Calculated properties

Within DFT (r2SCAN), a Zr-for-Hf substitution in MgHfPd$_{2}$ [Fm$\bar{3}$m] (site fraction 1/8) is found to have an a-axis lattice constant of 6.481 angstrom, a mean dopant-site bond length (CN = 8) of 2.827 angstrom and a per-atom volume change ΔV/V$_{0}$ of 0.255 %.
A neutral Bi vacancy in Sr4Bi2Sb [I-42d] (28-atom cell, from the pure elements) was studied in r2SCAN+SOC (remark: doubtful: it includes the strain energy of another functional's geometry), where its E$_{form}$ equals 1.17 eV.
Within DFT (r2SCAN), In$_{2}$Ga$_{5}$As$_{5}$Sb$_{2}$ [Cm] is found to have an a-axis lattice constant of 7.265 angstrom, a b-axis length of 4.195 angstrom and a unit cell dimension c of 24.12 angstrom.
Within hybrid DFT (HSE06), neutral interstitial H in MnCoNi$_{6}$ [C2/m] (calculated in a cell of 32 atoms) (remark: doubtful: the cells may be in different spin or electronic states, so their differences needn't come from the stated change) is found to have a net spin magnetic moment per cell of 42.2 Bohr magnetons.
Ti$_{3}$Ru$_{2}$Cu [P4/mmm] was studied in DFT (r2SCAN), where its a-axis lattice constant equals 3.064 angstrom, its unit cell dimension c equals 9.181 angstrom, its ρ$_{calc}$ equals 7.883 g cm⁻³, its mean distance to the closest neighbouring atom equals 2.645 angstrom and its minimum atomic pair distance r$_{min}$ equals 2.638 angstrom.
Within r2SCAN+D3(BJ), a BaMo$_{2}$F$_{8}$(010) slab [Immm] (12.5 Å thin film) (remark: not the ground state) is found to have an IP of 5.44 eV.
A Ga-for-Zn substitution in Ba$_{2}$ZnAs$_{2}$ [C2/c] (site fraction 1/6) was studied in hybrid DFT (HSE06) (remark: doubtful: it includes the strain energy of another functional's geometry), where its substitution energy E$_{sub}$ equals 0.75 eV.
Within DFT (r2SCAN), Si substituting for As (4-fold site) in Ca2MgRh4As3 [P-4m2] (1 in 12) is found to have a substitution energy E$_{sub}$ of -0.03 eV.
Within optB88-vdW, CaY$_{2}$GaO [P4/mmm] is found to have a density of electronic states g(E) within roughly 0.4 eV on either side of the Fermi level of 0.430 states/eV per atom.
Within DD-r2SCANH, GeSi$_{11}$ [Fmm2] is found to have a theoretical width of the largest electronic gap close to E$_{F}$ of 0.766 eV and a theoretical E$_{LUMO}$ − E$_{HOMO}$ of 0.766 eV.
Within hybrid DFT (HSE06), Pd$_{2}$Au$_{3}$In$_{8}$ [Cmmm] is found to have a density of electronic states g(E) within roughly 0.4 eV on either side of the Fermi level of 0.289 states/eV per atom.
a Ti$_{4}$IrCu(110) slab [P4/mmm] (4.2 Å thin film) was studied in HSE03, where its theoretical energy gap equals 0.00 eV.